Computed values

## ZrI5 (Cmcm)
PBE+D3(BJ) results
theoretical band gap: 0.0 eV

## CsRbPtCl6 (F-43m), 2 GPa
PET-MAD-S 1.6 (machine-learned potential) results
volume: 26 Å³/atom